Calculated properties

Compound, Space group, System, Functional, Remark, Result
Al(N(CH₃)₃)* → Al* + N(CH₃)₃* on the Ru(0001) surface, -, -, harmonic transition-state theory on rev-vdW-DF2, this method missed its lab check on barriers, "base-10 logarithm of the forward reaction rate constant in s⁻¹ at 200 °C 1.9; base-10 logarithm of the forward reaction rate constant in s⁻¹ at 300 °C 3.9; base-10 logarithm of the forward reaction rate constant in s⁻¹ at 400 °C 5.3; log10 kb (s⁻¹ per site, unit coverages) at 300 °C 6.8"
amorphous InGaZnO4 of low density (5.53 g/cm³), -, "Ga atom (bonded to 4 O; 3.72 Å from the defect) at interstitial H (charge -1; as a hydroxyl; nearest metals Zn at 2.6 Å, In at 2.8 Å, Ga at 2.9 Å, Ga at 2.9 Å and In at 3.1 Å)", HSE06 on r2SCAN geometries, "such values missed their lab check; a learned potential made the glass; it may ionize in a larger cell; metals trap two of the electrons, and in HSE06 such forms are almost never as stable as charge +1; the sign means little, as η is near 1", C_Q (e²qQ/h) of ⁷¹Ga -18.2 MHz
diamond (C), -, "N_C, charge 0, spin 1/2, about C3v symmetry, nucleus: C with 4 C at 1.48 to 1.54 Å, 1.48 Å from the atom with the most spin, mean of 3 alike", r2SCAN on HSE06 geometries, -, net spin within the atom's Voronoi cell -0.007 electrons
β-Si₃N₄, -, "(Hᵢ + B_Si) complex, in its lowest form at each charge", HSE06, the pair may not be bound; not checked against measurements, "relaxation volume of the defect with charge -2, electron chemical potential at the VBM -0.4 Å³; Ω_rel for q = -2 with EF at the conduction-band minimum -4.8 Å³; biaxial strain coefficient of the formation energy ((001) plane, tensile strain positive) in charge state -2, Fermi energy at the valence-band maximum -87 meV/%; strain sensitivity of the defect formation energy under [100] uniaxial tensile stress, signed minimum over orientations (q = -2, Fermi level at VBM) -76 meV/%; maximum strain derivative of the defect formation energy over orientations, uniaxial tension along [100], charge state -2, Fermi level at the VBM 4 meV/%"
ZnO (space group P63mc) doped with 2.6×10²¹ cm⁻³ B (6.25% of the Zn sublattice), -, "periodic array of neutral dopants, at the undoped r2SCAN lattice, no spin-orbit coupling", LAK on r2SCAN geometries, "the same calculation in HSE06 missed its lab check; the mass is rough, as the band is strongly mixed", electron effective mass from the plasma frequency 0.694 m₀; ħω_p 2.29 eV
diamond cubic Si, Fd3̄m, "Tiᵢ, charge +1, spin 3/2, about Td symmetry, nucleus: Si with 4 Si at 2.35 to 2.36 Å, 4.53 Å from the atom with the most spin, mean of 12 alike", DD-PBE0 on HSE06 geometries, -, net spin within the atom's Voronoi cell 0.010 electrons
the reaction CH2CC* → CHCC* + H* on Co/Si-terminated CoSi(100), -, -, harmonic transition-state theory on rev-vdW-DF2, this method missed its lab check on barriers, "base-10 logarithm of the forward reaction rate constant in s⁻¹ at 200 °C 5.1; base-10 logarithm of the forward reaction rate constant in s⁻¹ at 300 °C 6.4; base-10 logarithm of the forward reaction rate constant in s⁻¹ at 400 °C 7.3; log10 kb (s⁻¹ per site, unit coverages) at 300 °C 7.6"
O-vacancy defect in an a-In-Ga-O film composition of In:Ga = 1:1 (atomic), -, 180-atom sample no. 7, HSE06 + transition-state theory with r2SCAN prefactors, a learned potential made the glass; not checked against measurements; corrected for the glass's own relaxation, "log10 of the effective defect diffusivity in cm²/s at 100 °C, Fermi level at the conduction band minimum, including trapping at charge 0 -19.6; log10 of the effective defect diffusivity in cm²/s at 200 °C, Fermi level at the conduction band minimum, including trapping at charge 0 -16.1; log10 of the effective defect diffusivity in cm²/s at 300 °C, Fermi level at the conduction band minimum, including trapping at charge 0 -13.8; log10 of the effective defect diffusivity in cm²/s at 400 °C, Fermi level at the conduction band minimum, including trapping at charge 0 -12.2"
reaction Mo(N(CH3)2)2* → Mo(N(CH3)2)* + N(CH3)2* on Si-terminated tetragonal MoSi2(112), -, -, rev-vdW-DF2, this method puts whole depositions too far uphill, "reaction energy E_rxn, non-interacting separate adsorbates 0.28 eV"
single Cu atom adsorbed on a pseudomorphic Zn single layer on Cu(111), -, -, r2SCAN+rVV10, this method missed its lab check on metal adatoms; the added element's arrangement is assumed, adsorption energy relative to the free atom (negative = bound) -2.730 eV
product adduct in the gas-phase ligand-exchange reaction of BBr₃ with Al(CH₃)₃ to give BBr₂CH₃ and Al(CH₃)₂Br, -, singlet, ωB97X-D3(BJ), -, Al-Br bond distance (bond that forms during the reaction) 2.45 Å; Mayer bond order for the aluminum–bromine bond established in the course of the reaction 0.62
gas-phase reaction HfCpCl3 + Si(OH)(NH2)3 → Hf(OSi(NH2)3)Cl3 + CpH, -, second reactant: a molecular model of a silanol on nitride; surface modeled: silicon nitride, ωB97X-D3(BJ), -, "Hf–C bond distance (reacting bond, first reactant) 2.47 Å; Mayer bond order of the reacting Hf-C bond in the first reactant 1.82; atomic charge of Hf in the first reactant from Hirshfeld population analysis 0.56 e; length of the hydrogen–oxygen bond that reacts in the second reactant 0.96 Å; H–O Mayer bond order in the second reactant (reacting bond) 0.94"